Simulation summary

Within HSE06 ΔSCF on r2SCAN+rVV10 geometries, a surface Si atom (bonded to 3 Si, and to N of the adsorbate; 1.7 Å below the adsorbate-free surface's top heavy atom) beside reacted Al(NMe2)3 (turned into C6H18AlClN3 (with Cl from the slab, on Si)) on Si(100)-(2×1), with one Cl on each dimer atom (coverage 0.85 per nm²) (remark: its lab check passed, but had no case like this; other products may be lower; less sure, as electrons probably drifted into a level that the hole pulls down) is found to have a core-level Si 2p3/2 binding energy (from the vacuum level of the adsorbate-free surface, calibrated to one measured line) of 106.06 eV and a core-level Si 2p3/2 binding-energy shift (relative to the substrate's own line) of 0.99 eV.